Computed values

r²SCAN+rVV10 run on Cu(N2)(AsF6) (P2_12_12_1) finished: formation enthalpy = -1.7 eV atom⁻¹
r²SCAN+rVV10 run on ordered Sc0.125Al0.875N (Cm) finished: formation enthalpy = -1.7 eV atom⁻¹
DFT-r2SCAN run on LuTe2 (Pnnm) finished: formation enthalpy = -1.3 eV atom⁻¹
DFT-r2SCAN run on Si8C6O7 (P-31m) finished: formation enthalpy = -1.4 eV atom⁻¹
DFT-r2SCAN run on Zr4Au2C3 (P-3m1) finished: formation enthalpy = -0.9 eV atom⁻¹
DFT-r2SCAN run on CsTi2TaS6 (P6_3/mcm) finished: formation enthalpy = -1.5 eV atom⁻¹
DFT-r2SCAN run on Li2CuPSe4 (I-4) finished: formation enthalpy = -0.7 eV atom⁻¹
DFT-r2SCAN run on Be4PaN4 (P4/nbm) finished: formation enthalpy = -1.2 eV atom⁻¹
DFT-r2SCAN run on Mg2PtAu (P4/mmm) finished: formation enthalpy = -0.7 eV atom⁻¹
DFT-r2SCAN run on Y2O2Se (P-3m1) finished: formation enthalpy = -3.4 eV atom⁻¹
DFT-r2SCAN run on KSrCaNF2 (P-3m1) finished: formation enthalpy = -2.4 eV atom⁻¹
DFT-r2SCAN run on Ba2Gd2Co6B6Br (Amm2) finished: formation enthalpy = -0.5 eV atom⁻¹
DFT-r2SCAN run on Zr3Sn (P4/mmm), no spin finished: formation enthalpy = -0.4 eV atom⁻¹
r²SCAN+rVV10 run on Na2La2Hf5Be11 (R-3m) finished: formation enthalpy = -0.1 eV atom⁻¹
r²SCAN+rVV10 run on CsCuTiSeS2 (Cmc21) finished: formation enthalpy = -1.3 eV atom⁻¹
DFT-r2SCAN run on Mn9Cu2Al5 (R-3m) finished: formation enthalpy = -0.2 eV atom⁻¹
r²SCAN+rVV10 run on Tl2WO4 (C222_1) finished: formation enthalpy = -1.7 eV atom⁻¹; vs experiment: Tl2WO4 (phase not stated): formation enthalpy = -1159 kJ/mol (298 K)
HSE06+D3 run on Ba3Cu(PF6)8 (Amm2) finished: formation enthalpy = -2.9 eV atom⁻¹
DFT-r2SCAN run on ThIr2As (Cmcm) finished: formation enthalpy = -0.9 eV atom⁻¹
DFT-r2SCAN run on MgAl2C2 (P3m1) finished: formation enthalpy = 0.0 eV atom⁻¹
r²SCAN+rVV10 run on PbO (Aem2) finished: formation enthalpy = -1.2 eV atom⁻¹; vs experiment: PbO (β (yellow)): formation enthalpy = -51.94 kcal/mol (298 K)
DFT-r2SCAN run on La2PdGe6 (Cmce) finished: formation enthalpy = -0.7 eV atom⁻¹
DFT-r2SCAN run on Fe2VAl (Fm-3m) finished: formation enthalpy = -0.3 eV atom⁻¹
DFT-r2SCAN run on Ir12Zn7Al4Si (P-3m1) finished: formation enthalpy = -0.6 eV atom⁻¹